Relaxed structures from a DFT study of these cases:
- bulk polar (Pca21) Hf0.5Zr0.5O2; ordered alloy, stress-free
- bulk bcc W; stress-free
- a shorted capacitor of polar (Pca21) Hf0.5Zr0.5O2 (001) between W(110) electrodes; 8 cation planes thick, ordered alloy, bcc W strained to fit the film, abrupt single-domain model

They can include metastable forms, forms that only their symmetry keeps from distorting, and reference structures, such as a clean host or a free molecule. Many lattices were held, and may come from another functional. Learned potentials proposed many of the starting structures, and made any amorphous part.

A periodic stack of film and electrode (24 Hf, 97 O, 55 W and 24 Zr atoms), relaxed in r2SCAN+rVV10 with its third lattice vector free:
200
Lattice="5.2453 0 0 0.0046 15.1053 0 -0.3502 3.4713 31.8836" pbc="T T T"
Zr 2.496 7.542 0.04
Hf 5.101 10 0.094
Hf 5.022 15.006 0.055
O 3.22 0.905 0.448
O 0.696 1.658 0.485
O 0.733 6.607 0.58
O 3.338 10.885 0.58
O 3.398 5.951 0.723
O 0.791 11.599 0.805
O 3.962 13.391 1.009
O 1.314 4.036 1.124
O 1.387 8.97 1.118
O 1.469 14.003 1.127
O 3.952 3.485 1.157
O 4.023 8.568 1.186
O 4.901 15.323 2.07
Hf 0.037 2.346 2.448
Zr 2.873 15.042 2.405
Zr 2.688 4.907 2.507
Hf 0.128 7.616 2.494
Zr 2.753 10.059 2.501
Hf 0.169 12.833 2.498
O 1.833 1.564 3.06
O 4.517 5.977 3.194
O 1.885 6.646 3.155
O 4.518 11.042 3.15
O 1.879 11.729 3.213
O 3.738 3.714 3.726
O 1.109 3.846 3.675
O 3.822 8.646 3.707
O 1.182 9.014 3.69
O 3.853 13.685 3.759
O 1.227 14.079 3.827
O 4.177 1.35 3.878
Zr 2.558 2.428 4.937
Hf 5.096 4.869 4.975
Zr 2.467 7.593 5.01
Hf 5.064 9.984 4.989
Zr 2.436 12.681 5.058
Hf 5.033 14.991 5.135
O 3.344 5.913 5.71
O 0.708 6.588 5.702
O 3.308 10.926 5.686
O 0.801 1.493 5.814
O 0.689 11.634 5.755
O 3.339 0.858 6.017
O 4.087 3.519 6.24
O 1.441 3.899 6.236
O 1.396 8.961 6.249
O 4.049 8.585 6.252
O 4.014 13.57 6.33
O 1.377 13.98 6.368
Hf 0.189 2.532 7.528
Zr 2.788 4.878 7.504
Hf 0.171 7.577 7.515
Zr 2.79 9.932 7.538
Hf 0.17 12.616 7.591
Zr 2.78 14.951 7.677
O 1.927 6.597 8.223
O 4.561 5.898 8.255
O 4.555 10.908 8.269
O 1.932 11.629 8.262
O 1.895 1.543 8.352
O 4.574 15.967 8.366
O 3.848 3.526 8.795
O 1.209 3.911 8.8
O 3.855 8.551 8.803
O 1.213 8.94 8.807
O 3.873 13.564 8.874
O 1.207 13.95 8.89
Zr 2.463 2.544 10.089
Hf 5.076 4.883 10.052
Zr 2.457 7.561 10.067
Hf 5.077 9.892 10.077
Zr 2.457 12.582 10.124
Hf 5.087 14.952 10.128
O 0.701 1.532 10.849
O 3.312 5.848 10.756
O 0.689 6.576 10.792
O 3.317 10.86 10.78
O 0.677 11.597 10.801
O 3.318 15.922 10.815
O 1.391 3.914 11.344
O 4.039 3.517 11.351
O 4.037 8.526 11.36
O 1.392 8.935 11.371
O 4.032 13.569 11.39
O 1.393 13.958 11.394
Hf 0.175 2.546 12.599
Zr 2.797 4.898 12.603
Hf 0.194 7.575 12.614
Zr 2.812 9.913 12.628
Hf 0.177 12.593 12.623
Zr 2.798 14.948 12.63
O 1.926 1.567 13.303
O 4.602 5.841 13.274
O 1.972 6.635 13.278
O 4.6 10.863 13.297
O 1.972 11.664 13.259
O 4.568 15.948 13.331
O 3.871 3.497 13.905
O 1.235 3.911 13.878
O 3.9 8.516 13.913
O 3.871 13.564 13.91
O 1.216 13.985 13.916
O 1.254 8.963 13.956
Zr 2.447 2.479 15.122
Hf 5.066 4.845 15.094
Zr 2.416 12.636 15.14
Hf 5.044 14.948 15.14
Zr 2.458 7.589 15.163
Hf 5.064 9.915 15.153
O 3.333 5.838 15.717
O 0.678 6.599 15.732
O 3.272 10.874 15.685
O 0.664 11.644 15.727
O 3.251 15.851 15.76
O 0.647 16.645 15.846
O 1.365 3.827 16.412
O 3.966 3.537 16.495
O 3.961 8.61 16.473
O 3.988 13.535 16.465
O 1.284 14.041 16.486
O 1.322 8.889 16.623
Hf 0.145 2.569 17.621
Zr 2.72 4.891 17.629
Hf 0.037 7.443 17.57
Zr 2.771 10.075 17.611
Hf 0.186 12.622 17.639
Zr 2.838 14.786 17.714
O 4.761 10.746 18.028
O 2.136 12.002 17.988
O 0.786 5.612 18.095
O 3.362 6.767 18.123
O 4.132 16.24 18.186
O 1.492 16.306 18.582
W 0.743 5.288 20.082
W 3.229 6.754 20.129
W 4.909 10.74 20.068
W 2.148 12.23 20.064
W 1.348 2.603 20.233
W 1.555 14.923 20.247
W 4.079 16.308 20.219
W 3.668 3.946 20.261
W 4.469 13.562 20.256
W 0.282 8.093 20.395
W 2.603 9.441 20.389
W -0.201 3.269 22.404
W 2.177 4.658 22.388
W 4.557 6.003 22.419
W 1.683 7.345 22.435
W 4.061 8.771 22.447
W 1.197 10.185 22.437
W 3.578 11.52 22.413
W 0.708 12.85 22.386
W 3.083 14.24 22.402
W 0.244 15.633 22.416
W 2.636 16.989 22.427
W 3.587 3.94 24.61
W 0.724 5.306 24.608
W 3.114 6.695 24.607
W 0.25 8.085 24.618
W 2.613 9.454 24.631
W -0.246 10.824 24.632
W 2.16 12.201 24.619
W 4.548 13.567 24.614
W 1.672 14.927 24.624
W 4.06 16.304 24.632
W 1.212 17.68 24.612
W 2.132 4.614 26.804
W 4.547 6.001 26.787
W 1.674 7.371 26.802
W 4.04 8.765 26.836
W 0.711 12.848 26.834
W 3.104 14.224 26.833
W 2.625 16.987 26.85
W -0.253 3.256 26.856
W 1.196 10.152 26.85
W 3.575 11.477 26.865
W 0.255 15.65 26.852
W 3.546 4.009 28.937
W 3.05 6.581 28.884
W 0.285 8.139 28.887
W 1.757 14.861 28.873
W 0.633 5.31 29.025
W 4.6 13.579 28.968
W 2.628 9.348 29.075
W -0.311 10.681 29.086
W 2.127 12.044 29.095
W 4.05 16.214 29.099
W 1.19 17.796 29.069
O 0.998 13.536 30.333
O 3.878 12.239 30.416
O 3.004 17.683 30.37
O 0.316 6.918 30.514
O 2.936 7.751 30.568
O 0.255 16.872 30.643
Zr 2.02 6.114 31.794
Zr 2.052 16.051 31.8
Hf 4.667 8.353 31.865
